Calculated properties

perturbation theory (r²SCAN) run on orthorhombic Te2Se (P21212), temperature: 300, bands: hse06, carriers: holes, doping: 19 finished: ion-clamped dielectric constant passed to AMSET = 10.4
perturbation theory (r²SCAN) run on WSe2 (P63/mmc), temperature: 600, bands: hse06, carriers: holes, doping: 19 finished: ion-clamped dielectric constant passed to AMSET = 11.7
perturbation theory (r²SCAN) run on monoclinic HgZn3Sb8 (P21), temperature: 600, bands: hse06, carriers: holes, doping: 19 finished: ion-clamped dielectric constant passed to AMSET = 13.9
perturbation theory (r²SCAN) run on monoclinic Ga2Te5 (C2/m), temperature: 600, bands: hse06, carriers: holes, doping: 19 finished: ion-clamped dielectric constant passed to AMSET = 12.3
perturbation theory (r²SCAN) run on orthorhombic CuSbTeSe (Pnma), temperature: 600, bands: hse06, carriers: electrons, doping: 19 finished: ion-clamped dielectric constant passed to AMSET = 20.5
perturbation theory (r²SCAN) run on rhombohedral BiInSi2Te6 (R3), temperature: 900, bands: hse06, carriers: electrons, doping: 19 finished: ion-clamped dielectric constant passed to AMSET = 12.2
perturbation theory (r²SCAN) run on tetragonal Ag2BeGeTe4 (I-4), temperature: 900, bands: hse06, carriers: holes, doping: 19 finished: ion-clamped dielectric constant passed to AMSET = 11.3
perturbation theory (r²SCAN) run on cubic Ag3Sn2Ge3P6 (I-43m), temperature: 900, bands: hse06, carriers: electrons, doping: 19 finished: ion-clamped dielectric constant passed to AMSET = 21.7